Simulation summary

| Compound | Space group | Theory | Unscreened plasma energy of free electrons [eV] | Least unscreened plasma energy over polarisations [eV] | Lowest plasmon [eV] | Plasmonic quality −ε1/ε2 at 633 nm | Sunlight absorbed by an opaque piece [%] | Daylight through a 10 nm film [%] |
|---|---|---|---|---|---|---|---|---|
| Ga$_5$InLa$_6$ | No. 71 | DFT-r2SCAN | 3.22 | 3.13 | 12.32 | 0.10 | 37 | 18 |
| Mg3Cu5 | Cmmm | DFT-r2SCAN | 8.19 | 7.97 | 11.27 | 1.2 | 19 | 30 |
| Ca2PtIn | Amm2 | DFT-r2SCAN | 4.23 | 3.01 | 10.25 | 0.53 | 39 | 42 |
| Ga$_8$In | No. 139 | DFT-r2SCAN | 10.82 | 10.45 | 13.26 | 2.9 | 8 | 9 |